Simulation summary

a-InGaZnO4 at a low density of 4.75 g/cm³, O atom (bonded to 3 In and 1 Ga; 3.19 Å from the defect) at interstitial H (charge -1; as a hydroxyl; nearest metals In at 2.5 Å, Zn at 2.6 Å, In at 2.8 Å, Zn at 2.8 Å and Zn at 2.8 Å)
functional: DFT-r2SCAN
remark: such values missed their lab check; a learned potential made the glass; metals trap two of the electrons, and in HSE06 such forms are almost never as stable as charge +1; includes a lasting rearrangement of the glass
NQCC C_Q for ¹⁷O: -3.01 MHz
ηQ: 0.73